Simulation summary

crystal & symmetry & case & theory & remark & result \\
\hline
Ga-Zn-O in the amorphous phase (Ga:Zn at. ratio 1:2) & - & Ga atom (bonded to 4 O; 3.51 Å from the defect) at interstitial H (charge -1; as H on metal; nearest metals Zn at 1.6 Å, Zn at 1.7 Å, Zn at 2.9 Å, Ga at 3.0 Å and Zn at 3.2 Å) & r²SCAN & such values missed their lab check; a learned potential made the glass; usually not the lowest form at this charge & quadrupole coupling C_Q of ⁷¹Ga 16.9 MHz; field-gradient asymmetry η 0.55 \\
reaction step from MoO$_2$F$_2$* and Si(CH$_3$)$_3$* to MoO$_2$F* and SiF(CH$_3$)$_3$* on the Mo(110) facet & - & - & harmonic transition-state theory on RPBE//rev-vdW-DF2 & only an estimate, as no saddle converged; further bonds break past the saddle & log10 of the backward rate constant in s⁻¹ (300 °C, per site at unit coverages) -5.4 \\
interstitial O in the subsurface of Si-terminated Mo$_3$Si(110) & - & 1.5 × 10¹⁴ O atoms/cm², most stable position in the 2.15–4.3 Å depth range & rev-vdW-DF2 & - & vibrational frequency of O in the fixed host (lowest of three modes) 456 cm⁻¹; vibrational frequency of O in the fixed host (middle of three modes) 566 cm⁻¹; vibrational frequency of O in the fixed host (highest of three modes) 664 cm⁻¹ \\
AsH3 adsorbed on bare Cu(111) & - & coverage 1.14 per nm², intact & vdW-DF2 & - & shortest bond from adsorbate As to surface Cu 2.65 Å \\
quartz (SiO$_2$) & P3$_2$21, trigonal & C$_\text{O}$-Ga$_\text{Si}$ associate, charge 0, spin 1/2, about C1 symmetry, nucleus: O with 1 C at 1.38 Å and 1 Si at 1.64 Å, 1.38 Å from the atom with the most spin & HSE & - & isotropic ¹⁷O hyperfine coupling a -16.7 MHz; axial ¹⁷O hyperfine coupling b (A∥ = a + 2b) -22.0 MHz; quadrupole coupling eQVzz/h of ¹⁷O -9.93 MHz; field-gradient asymmetry η 0.33; net spin on the atom (in its Voronoi cell) 0.121 electrons; net s spin on the atom (in its PAW sphere) 0.002 electrons \\
tetragonal Ag$_2$CaGe$_2$ & I4/mmm, tetragonal & - & GGA-PBEsol & not checked against measurements & electron-phonon coupling constant λ 0.285; transport electron-phonon coupling constant λ_tr (along a) 0.287; transport electron-phonon coupling constant λ_tr (along c) 0.268; logarithmic average phonon energy ω_log 12.6 meV \\
In-Zn-O in the amorphous phase (In:Zn at. ratio 1:3) & - & O atom (bonded to 1 In and 3 Zn; 3.80 Å from the defect) at an O vacancy (charge +2; the missing O was bonded to 3 In and 1 Zn; nearest metals In at 2.0 Å, In at 2.2 Å, In at 2.6 Å, Zn at 2.8 Å and Zn at 2.9 Å) & LAK on r²SCAN geometries & such values missed their lab check; a learned potential made the glass; includes a lasting rearrangement of the glass & quadrupole coupling C_Q of ¹⁷O 2.23 MHz \\
Ca-doped SrTiO$_3$ perovskite (4 Ca replacing Sr per 8 f.u.) & - & one quasi-random cell, (110) film at +2% biaxial strain, space group P1, pseudocubic axes a ≤ b, single domain at 0 K and fixed strain & LDA & the same calculation in r2SCAN+rVV10 missed its lab check; the perovskite cell's tilts and polarity may come from its cation order; for one orientation of the dopants; the field probably drives it into or near another form; the cell is polar, so this may be a frozen ferroelectric's response; r2SCAN+rVV10 missed a lab check of how strain shifts anatase's soft mode; omits the quantum motion that keeps real SrTiO3 non-polar & polarization induced by 1 MV/cm (normal to the film, in the softer sense) 16.55 μC/cm²; energy density stored at 1 MV/cm (normal to the film, in the softer sense) 10.10 J/cm³ \\
(100)-oriented Si$_{0.5}$Ge$_{0.5}$ with every surface dimer passivated as Si–OH and Ge–H, on alternate sides of the dimer row & - & etch step (*Ge)(*GeH)(*Si)Si(OH) + HF(g) → (*Ge)(*GeH)(*Si)SiF + H2O(g) (HF replacing OH), target Si bound before the step to O at 1.66 Å, another Si at 2.36 Å and two Ge neighbours at 2.40 and 2.47 Å, 1.66 Å bond severed, in-plane cell area 1.22 nm² & HSE06-D3(BJ)//r²SCAN+rVV10 & its k-points omit Γ, so the gap may be too wide; one random arrangement of the alloy & lowest unoccupied level of the slab (after the step, with any gaseous product gone, relative to vacuum) -3.28 eV \\
monoclinic HfO$_2$ & P2$_1$/c, monoclinic & H$_\text{i}$-O$_\text{i}$ associate, charge -1, atom: Hf with 8 O at 2.05 to 2.30 Å, 2.2 Å from the defect & HSE06 ΔSCF on r²SCAN geometries & such values missed their lab check, which had only other elements; the frozen core may make Hf's shifts 10 to 20% too large & core-level Hf 4f binding-energy shift (relative to the perfect crystal) -0.34 eV \\
amorphous-phase InGaZnO$_4$ & - & O atom (bonded to 2 In, 1 Ga and 1 Zn; 3.54 Å from the defect) at an O vacancy (charge +2; the missing O was bonded to 2 In and 1 Ga; nearest metals Ga at 2.4 Å, In at 2.5 Å, In at 2.5 Å, Ga at 3.0 Å and Zn at 3.1 Å) & r²SCAN & not checked against measurements; a learned potential made the glass; without the cell's charged background, about 0.2 eV higher per unit of positive charge; with the core hole its sign may differ & initial-state O 1s binding-energy shift (relative to its element's mean in the defect-free film) -0.31 eV; initial-state O 1s binding-energy shift (relative to the same atom without the defect) 0.05 eV \\
pair of neutral Co and Y atoms in vacuum & - & lowest-energy state found, μ > 0 for Y(δ+) polarity & scalar-relativistic r²SCAN & - & dipole moment (0.25 Å apart) 7.15 D; dipole moment (0.3 Å apart) 4.46 D; dipole moment (0.35 Å apart) 4.19 D; dipole moment (0.4 Å apart) 3.11 D; dipole moment (0.45 Å apart) 1.74 D; dipole moment (0.5 Å apart) 0.95 D \\
polar orthorhombic (Pca21) HfO$_2$ with Sb on 18.8% of the cation sites and compensating vacancies on 4.69% of the O sites & - & stress-free, single Hf$_{26}$Sb$_6$O$_{61}$ special quasirandom structure, lowest-barrier path found without constraints for polarization reversal in 32 formula units & r²SCAN & not checked against measurements & switching barrier 45.4 meV per formula unit \\
SiCl$_3$N(CH$_3$)$_2$* on Si-terminated NiSi$_2$(111) & - & - & r²SCAN+rVV10//rev-vdW-DF2 & the same calculation in rev-vdW-DF2 missed its lab check on binding energies & harmonic free energy of adsorption at 10 Pa (200 °C) 0.72 eV; harmonic free energy of adsorption at 10 Pa (300 °C) 0.98 eV; harmonic free energy of adsorption at 10 Pa (400 °C) 1.25 eV \\
elementary step Al(CH$_3$)$_3$Cl* + * → Al(CH$_3$)$_3$* + Cl* on RuAl(100) with Al termination & - & - & rev-vdW-DF2 & this method puts whole depositions too far uphill; an adsorbate has partly split & reaction energy (each species adsorbed separately) -0.07 eV \\
orthorhombic antipolar ZrO$_2$ (space group No. 61, Pbca) containing strontium on 6.25% of its cation sites and charge-balancing oxygen vacancies on 3.12% of its O sites & - & fully relaxed Zr$_{30}$Sr$_2$O$_{62}$ supercell, one special quasi-random structure & r²SCAN & not checked against measurements & shortest edge of the pseudocubic cell 5.080 Å; middle edge of the pseudocubic cell 5.174 Å; longest edge of the pseudocubic cell 5.256 Å \\